DFT results

- Cr$_{2}$CoNi$_{9}$ (space group P4/mmm): r2SCAN imaginary part of the dielectric constant due to interband transitions at 0.5 eV 101, imaginary part of the dielectric constant due to interband transitions at 0.75 eV 74, imaginary part of the dielectric constant due to interband transitions at 1 eV 58, imaginary part of the dielectric constant due to interband transitions at 1.25 eV 55, imaginary part of the dielectric constant due to interband transitions at 1.5 eV 38, imaginary part of the dielectric constant due to interband transitions at 2 eV 22
- Ta$_{2}$S$_{8}$I (space group I422): r²SCAN+rVV10 imaginary part of the dielectric constant due to interband transitions at 0.5 eV 2.2, imaginary part of the dielectric constant due to interband transitions at 0.75 eV 2.0, imaginary part of the dielectric constant due to interband transitions at 1 eV 2.0, imaginary part of the dielectric constant due to interband transitions at 1.25 eV 1.8, imaginary part of the dielectric constant due to interband transitions at 1.5 eV 1.2, imaginary part of the dielectric constant due to interband transitions at 2 eV 2.1
- YZrAs2 (space group P4/mmm): r2SCAN imaginary part of the dielectric constant due to interband transitions at 3 eV 11, imaginary part of the dielectric constant due to interband transitions at 5 eV 7.7
- Pt$_{8}$Ga$_{2}$As (space group P4/mmm): r2SCAN imaginary part of the dielectric constant due to interband transitions at 3 eV 15, imaginary part of the dielectric constant due to interband transitions at 5 eV 6.8
- Y$_{2}$Ni$_{7}$Al$_{12}$ (space group P$\bar{6}$): r2SCAN imaginary part of the dielectric constant due to interband transitions at 3 eV 19, imaginary part of the dielectric constant due to interband transitions at 5 eV 9.1
- PtTe$_{2}$Se$_{2}$ (space group C2/m): r²SCAN+rVV10 imaginary part of the dielectric constant due to interband transitions at 0.5 eV 15, imaginary part of the dielectric constant due to interband transitions at 0.75 eV 13, imaginary part of the dielectric constant due to interband transitions at 1 eV 12, imaginary part of the dielectric constant due to interband transitions at 1.25 eV 17, imaginary part of the dielectric constant due to interband transitions at 1.5 eV 16, imaginary part of the dielectric constant due to interband transitions at 2 eV 18
- osmium digermanide (OsGe$_{2}$) (space group C2/m): r2SCAN imaginary part of the dielectric constant due to interband transitions at 0.5 eV 7.9, imaginary part of the dielectric constant due to interband transitions at 0.75 eV 8.4, imaginary part of the dielectric constant due to interband transitions at 1 eV 6.6, imaginary part of the dielectric constant due to interband transitions at 1.25 eV 5.7, imaginary part of the dielectric constant due to interband transitions at 1.5 eV 6.9, imaginary part of the dielectric constant due to interband transitions at 2 eV 9.0
- Sc$_{2}$B$_{3}$C (space group Pmm2): r2SCAN imaginary part of the dielectric constant due to interband transitions at 0.5 eV 30, imaginary part of the dielectric constant due to interband transitions at 0.75 eV 8.1, imaginary part of the dielectric constant due to interband transitions at 1 eV 5.6, imaginary part of the dielectric constant due to interband transitions at 1.25 eV 5.7, imaginary part of the dielectric constant due to interband transitions at 1.5 eV 6.7, imaginary part of the dielectric constant due to interband transitions at 2 eV 10